DFT results

crystal & symmetry & system & theory & remark & result \\
\hline
Sc$_{5}$Ge$_{3}$ & P6$_{3}$/mcm, #193 & - & r2SCAN & - & electronic DOS in a window of about ±0.4 eV centered on the Fermi energy 0.575 states/eV per atom \\
cubic double perovskite ZnUBa$_{2}$O$_{6}$ & - & under biaxial strain of +1.5% in the (001) plane & PBEsol & - & strain energy 3.156 meV/atom; mean in-plane stress σ$_{∥}$ (positive = tensile) 2.222 GPa \\
GaCo$_{4}$Mn$_{3}$ & P4/mmm, #123 & - & PBEsol+SOC & - & electronic DOS in a window of about ±0.2 eV centered on the Fermi energy 0.713 states/eV per atom; max. atomic spin moment m$_{s}$ 2.723 Bohr magnetons; magnitude of the largest atomic orbital magnetic moment 0.030 Bohr magnetons \\
CrNi2Al3 & P4/mmm & -2% biaxial strain in the (001) plane & r2SCAN & not the ground state & magnetic moment per atom 0.00 μB per atom \\
Hf$_{2}$GeSiO$_{8}$ & I$\bar{4}$, #82 & under biaxial strain of +1.5% in the (001) plane & r2SCAN & - & out-of-plane strain ε$_{⊥}$ for the (001) orientation -1.232 % \\
Ag$_{6}$Si & R$\bar{3}$m, #166 & - & PBEsol & - & enthalpy of formation 0.09 eV/atom \\
Pb$_{4}$S$_{2}$SeTe & R$\bar{3}$m, #166 & R$\bar{3}$m-ordered, unlike-pair fraction 20% & r2SCAN & - & conduction-band effective mass 0.24 mₑ \\
Sr$_{2}$Ra$_{2}$SiGe & P$\bar{4}$m2, #115 & - & HSE12s & - & calculated E$_{g}$ 0.32 eV \\
Sn$_{3}$Pu & Pm$\bar{3}$m, #221 & - & LDA & not the ground state & elastic stiffness coefficient c$_{12}$ 56.11 GPa; elastic stiffness coefficient c$_{44}$ 48.55 GPa; max. atomic spin moment m$_{s}$ 5.008 Bohr magnetons; ν (Hill average) 0.276; longitudinal wave velocity of the polycrystalline aggregate 3.505 km/s; polycrystalline transverse sound velocity 1.950 km/s \\
LaNbO4 & I41/a & - & PBEsol & - & conduction-band effective mass 2.22 mₑ \\
Mn$_{4}$LaCaGe$_{4}$ & P4/mmm, #123 & - & PET-OMat-S (machine-learned potential) & without LO-TO splitting & highest Γ-point phonon frequency 277 cm⁻¹ \\
ScCu4As2 & P42/mnm & - & PET-OMat-S (machine-learned potential) & without LO-TO splitting & highest Γ-point phonon frequency 251 cm⁻¹ \\
Cd$_{4}$Pd$_{2}$Y$_{3}$ & C2/m, #12 & - & PBEsol & - & electronic DOS in a window of about ±0.2 eV centered on the Fermi energy 0.475 states/eV per atom \\
C$_{10}$H$_{6}$Br$_{6}$N$_{2}$O$_{2}$ & P$\bar{1}$, #2 & - & r²SCAN+D3(BJ) & - & conduction-band effective mass 1.80 mₑ \\
AgPd$_{6}$Pt & P4/mmm, #123 & - & LDA & - & electronic DOS in a window of about ±0.2 eV centered on the Fermi energy 1.811 states/eV per atom \\
TiN & P63/mmc & - & PBEsol & - & electronic DOS in a window of about ±0.4 eV centered on the Fermi energy 0.488 states/eV per atom; total energy with respect to the WC structure type -102.9 meV/atom \\
CsCl-type InSe & - & - & r2SCAN & - & electronic DOS in a window of about ±0.2 eV centered on the Fermi energy 0.290 states/eV per atom; Fermi-surface average of v$_{F}$ 9.552 10⁵ m/s \\
Fe2MnNi & Fm-3m & - & rVV10 & - & V/N 11.6 A^3/atom \\
MgGeN$_{2}$ & R$\bar{3}$m, #166 & - & PET-OMat-S (machine-learned potential) & - & V/N 14.2 A^3/atom \\
Zn$_{3}$MgSr$_{4}$Ge$_{4}$ & C2/c, #15 & - & PBEsol & - & electronic DOS in a window of about ±0.4 eV centered on the Fermi energy 0.241 states/eV per atom; shear modulus (VRH average) 35.66 GPa; modulus of elasticity (Hill average) 85.24 GPa; largest normal-mode wavenumber at the simulation cell's Brillouin-zone center 311.4 cm⁻¹; energy difference ΔE with respect to the Imm2 ordered configuration -1.722 meV/atom; ν (Hill average) 0.195 \\
PbCaF$_{6}$ & R$\bar{3}$, #148 & - & HSE06 & - & conduction-band effective mass 0.66 mₑ \\
Sn$_{2}$CoRhBa & P4/nmm, #129 & - & r2SCAN & - & reflectance at 589 nm 52.06 %; index of refraction at 589 nm 2.489; k at 589 nm 2.931; index of refraction at 193 nm 1.617; k at 193 nm 1.843 \\
TaNaF$_{6}$ & P4$_{2}$/mcm, #132 & - & HSE06 & - & calculated min. direct gap 8.488 eV; hole eff. mass (directional harmonic avg.) 4.877 mₑ \\
RuTiSi & Pnma, #62 & uniaxial [010] strain of -2% & HSE06 & doubtful: the average over energy may be far from the value at the Fermi level itself, and can even change the other way & electronic DOS in a window of about ±0.4 eV centered on the Fermi energy 0.176 states/eV per atom \\
InZn$_{2}$Sb$_{2}$ & Fmm2, #42 & - & WC & - & electronic DOS in a window of about ±0.2 eV centered on the Fermi energy 0.325 states/eV per atom \\
Ca3ScNSb2 & Immm & - & PBEsol & - & V/N 23.6 A^3/atom \\
Pb5H10N2Te2 & C2/c & at 6 GPa & r²SCAN+rVV10 & doubtful & conduction-band effective mass 0.46 mₑ \\
Ti2SbBi & R-3m & - & PBEsol & - & bulk modulus B 90 GPa \\
CBr2Te4 & Pna21 & - & rMS-RPBEl & - & calculated E$_{g}$ 0.99 eV \\
C$_{4}$Si & R3m, #160 & uniaxially strained by +2.4% along [0001], zero transverse strain & mBJ & - & calculated E$_{g}$ 2.14 eV \\
wurtzite MgSe & P63mc & -1.5% uniaxial strain along [1-100] & PET-MAD-S 1.6 (machine-learned potential) & - & V/N 26.2 A^3/atom \\
Pd$_{3}$Ca$_{2}$O$_{5}$ & Cmmm, #65 & at p = 15 GPa & r2SCAN & - & V/N 11.5 A^3/atom \\